{"compound": "Li2Ba2ZrSe3S2", "space_group": "C2/m", "method": "BEEF-vdW", "hole mass (harmonic mean over directions) [m_e]": 0.805}